ωB97X-D3(BJ) run on the transition state of the gas-phase protolysis SiH3CH3 + HCl → SiH3Cl + CH4, singlet path finished: H-C distance (forming bond) = 1.25 Å, H-C Mayer bond order (forming bond) = 0.50
ωB97X-D3(BJ) run on post-reaction complex of the gas-phase protolysis Ir(CH2CHCH2)(CO)3 + HCl → IrCl(CO)3 + CH3CHCH2, singlet finished: H-C distance (bond that the reaction forms) = 1.10 Å, H-C Mayer bond order (bond that the reaction forms) = 0.97